Sr₂Au₂Sn [Immm, orthorhombic] was studied in r2SCAN, where its computed E_gap equals 0.00 eV.

Within r2SCAN, NbWIr₆ [P-6m2, hexagonal] is found to have a formation enthalpy of -0.53 eV per atom.

C₁₀H₂₀CaN₂O₈S₂ [P-1, triclinic] was studied in HSE06, where its computed minimum direct band gap equals 6.74 eV and its computed band gap including spin-orbit coupling equals 6.74 eV.

Within r2SCAN+rVV10, K2AgVSe4 [Fddd] is found to have an electron m* (∥ a) of 3.0 m_e, an effective mass of electrons along the crystallographic b axis of 3.4 m_e and an electron effective mass m_e* along the c direction of 14 m_e.